Computed values

GFN1-xTB (tight binding) predicts that the beryllium selenide BeSe (space group P4/nmm) (ε_[100] = +1%, uniaxial) has an energy relative to the unstrained cell of 0.609 meV/atom and a uniaxial stress, positive in tension of 1.026 GPa.